At the r2SCAN+rVV10 level, RhBa4NBr2 (P2/m) shows an electron mass (at 2° from [101]) of 0.35 m_e, an electron mass (along b) of 0.47 m_e and an electron mass (at 8° from [10−1]) of 2.2 m_e.